Simulation summary

antimony telluride (Pnma) by HSE06+D3 → formation energy -0.09 eV/atom [observed: Sb2Te3 (rhombohedral, R-3m): formation enthalpy = -56.5 kJ/mol (298 K)]